PBEsol ΔSCF on r2SCAN+rVV10 geometries gives an F atom (bonded to 3 Rh of the surface; one of 2 alike) of reacted ClF3 (split into Cl (on Rh) and 3 × F (on Rh)) on bare Rh(111) (coverage 1.01 per nm²) (remark: not checked against measurements; other products may be lower) a ΔEB(F 1s) + Φ(adsorbate-free surface), relative to the average over 3 F bonded to Cl in gaseous ClF3 of -5.10 eV.
PBEsol ΔSCF on r2SCAN geometries predicts that F on N's site next to Sc on Ga's site in wurtzite GaN [P63mc] (charge 0, atom: F with 2 Ga at 1.92 to 2.13 Å and 1 Sc at 2.05 Å, part of the defect) (remark: such values missed their lab check, which had only other elements) has a F 1s core-level binding energy shift relative to substitutional F on the N site in charge state +2 of -1.54 eV.
r2SCAN ΔSCF on r2SCAN+rVV10 geometries gives an F atom (in C4F4; bonded to C; F-C 1.35 Å; one of 2 alike) of reacted hexafluorobutadiene (split into C4F4 (on O and Zr) and 2 × F (on Zr)) on bare m-ZrO2(-111) surface (coverage 0.75 per nm²) (remark: not checked against measurements; other products may be lower) a core-level F 1s binding-energy shift (relative to F bonded to C in gaseous C4F6, a weighted mean over 6 such atoms) of -2.17 eV, an initial-state part of the F 1s shift (relative to F bonded to C in gaseous C4F6, a weighted mean over 6 such atoms) of -0.64 eV and a final-state (screening) part of the F 1s shift (relative to F bonded to C in gaseous C4F6, a weighted mean over 6 such atoms) of -1.53 eV.
r2SCAN ΔSCF on r2SCAN+rVV10 geometries predicts that an F atom (in CF2; bonded to C; one of 2 alike) of reacted CF2 (turned into C2H3F2 (with CH3 from the slab, on Si)) on Si(111), with one CH3 on each top Si atom (coverage 0.87 per nm²) (remark: not checked against measurements; other products may be lower) has a F 1s XPS chemical shift referenced to the F atom bonded to C in the free CF2 molecule of -4.97 eV, an initial-state component of the F 1s binding energy shift with respect to F bound to C in gaseous CF2 of -2.37 eV and a final-state contribution to the F 1s core-level shift relative to F bonded to C in gas-phase CF2 of -2.60 eV.
HSE06 ΔSCF on r2SCAN+rVV10 geometries gives an F atom (bonded to Ta, and to Hf of the surface; F-Ta 2.05 Å, F-surface Hf 2.15 Å) of intact adsorbed TaF5 on a-HfO2 with OH coverage of 6.7 nm⁻² (coverage 0.84 per nm²) (remark: not checked against measurements; one small patch, and a learned potential made the glass) an EB(F 1s) minus mean EB of the 5 F bonded to Ta in gaseous TaF5 of -2.71 eV.
PBEsol ΔSCF on r2SCAN+rVV10 geometries predicts that an F atom (in F5W; bonded to W, and to Si of the surface) of reacted WF6 (split into F5W (on Ge and Si) and F (on Si)) on bare Si0.5Ge0.5(100), with buckled dimers (p(2×2)) (coverage 0.82 per nm²) (remark: not checked against measurements; one random arrangement of the alloy; other products may be lower; less sure, as electrons probably drifted into a level that the hole pulls down) has a F 1s XPS chemical shift referenced to the F atom bonded to W in the free WF6 molecule of -2.39 eV.
RPBE ΔSCF on r2SCAN+rVV10 geometries predicts that an F atom (bonded to 2 Ru of the surface) of reacted hexafluorobutadiene (split into F (on Ru) and C4F5 (on O and Ru)) on 0.25 ML O(hcp)/Ru(0001)-(2×2) (coverage 0.99 per nm²) (remark: not checked against measurements; other products may be lower) has an EB(F 1s) plus adsorbate-free surface work function, minus EB of F bonded to C in gaseous C4F6 (F–C 1.31 Å) of -6.66 eV.
HSE06 ΔSCF on r2SCAN+rVV10 geometries gives an F atom (bonded to Mo; one of 4 alike) of intact adsorbed MoF6 on C-type (bixbyite) In2O3(111) without adsorbates (coverage 0.56 per nm²) (remark: not checked against measurements; partly dissociated, with a bond stretched by over 18%; at best metastable, as a reacted form is lower; a bond of the surface opens) a F 1s XPS chemical shift referenced to the F atom bonded to Mo in the free MoF6 molecule of -3.65 eV.
r2SCAN ΔSCF predicts that the fluorine–germanium complex (F_O–Ge_Ga) in beta-gallium oxide [C2/m] (charge 0, on the O site with 3 Ga at 1.84 to 1.94 Å and the Ga site with 4 O at 1.84 to 1.87 Å, atom: F with 2 Ga at 1.84 to 1.93 Å and 1 O at 2.38 Å, part of the defect) (remark: such values missed their lab check, which had only other elements) has a F 1s core-level binding energy shift relative to substitutional F on the O site in charge state +1 of -1.33 eV, an initial-state F 1s binding-energy shift with respect to the F_O defect with charge +1 of -1.35 eV and a core-hole screening contribution to the F 1s binding-energy shift with respect to substitutional F_O with charge +1 of 0.02 eV.
PBEsol ΔSCF on r2SCAN+rVV10 geometries predicts that an F atom (bonded to 3 Pd of the surface) of reacted NF3 (split into F2N (on Pd) and F (on Pd)) on pristine Pd(111) (coverage 0.95 per nm²) (remark: not checked against measurements; other products may be lower) has a BE(F 1s) + Φ(adsorbate-free surface) − BE(F 1s, F bonded to N in NF3 gas) of -7.22 eV.
HSE06 ΔSCF on r2SCAN+rVV10 geometries gives an F atom (in C4F5; bonded to C, and to Si of the surface) of reacted octafluorocyclobutane (split into C4F5 (on N and Si) and 3 × F (on Si)) on clean β-Si3N4(0001) surface (coverage 0.67 per nm²) (remark: not checked against measurements; the surface is metastable, as it has a lower form; other products may be lower) a F 1s XPS chemical shift referenced to the F atom bonded to C in the free C4F8 molecule of -1.25 eV.
r2SCAN ΔSCF predicts that the fluorine–vacancy complex (F_O–V_O) in C-type scandium oxide (charge -3, atom: F with 4 Sc at 2.15 to 2.53 Å and 5 O at 2.69 to 2.78 Å, part of the defect) (remark: such values missed their lab check, which had only other elements) has a F 1s core-level binding energy shift relative to substitutional F on the O site in charge state +1 of -1.50 eV, an initial-state F 1s binding-energy shift with respect to the F_O defect with charge +1 of -1.31 eV and a core-hole screening contribution to the F 1s binding-energy shift with respect to substitutional F_O with charge +1 of -0.19 eV.